Simulation summary

[HISS + transition-state theory with a kT/h prefactor] unsaturated bond on Si coordinated by two Si atoms and one O atom close to where the HfO2/SiO2 film meets the Si(001) surface (model 2), 0.5 Å into the Si from interface 1, the upper (001) face of Si against SiO2, total charge 0, reaction: Si• + H2O → Si-OH + H (remark: one path at one site in one model; the released atom ends up bonded, not free; not checked against measurements): log10 of the ZPE-corrected forward rate constant in s⁻¹ at 125 °C = 8.6, log10 of the ZPE-corrected forward rate constant in s⁻¹ at 400 °C = 10.6, log10 k_−1 (k_−1 in s⁻¹, reverse step, ZPE-corrected) at 125 °C = -15.3, log10 k_−1 (k_−1 in s⁻¹, reverse step, ZPE-corrected) at 400 °C = -3.5
[r²SCAN + transition-state theory with a kT/h prefactor] a C dangling bond (backed by three Si) near the interface of Al2O3 on 4H-SiC(0001), 0.9 Å into the 4H-SiC from interface 2, the C face, (000-1), of 4H-SiC against Al2O3, total charge 0, reaction: C-H → bare C + H on a nearby anion (remark: one path at one site in one model; a higher saddle may be missing; the same calculation in HSE06 missed its lab check): log10 of the ZPE-corrected forward rate constant in s⁻¹ at 125 °C = -36.6, log10 of the ZPE-corrected forward rate constant in s⁻¹ at 400 °C = -16.1, log10 k_−1 (k_−1 in s⁻¹, reverse step, ZPE-corrected) at 125 °C = 2.1, log10 k_−1 (k_−1 in s⁻¹, reverse step, ZPE-corrected) at 400 °C = 6.8